Within PBE, the (100) surface of rutile MoO2 (space group P42/mnm) (11.7 Å film) is found to have a density of states N(E) averaged over approximately EF ± 0.2 eV of 0.384 states/eV per atom, a near-EF spin polarization of 29.40 % and a maximum site-projected spin moment of 1.832 μ_B.
Within PBE, monoclinic Cd3Zn2S2Se3 (space group Cm, No. 8) is found to have a ΔEf of -0.66 eV atom⁻¹.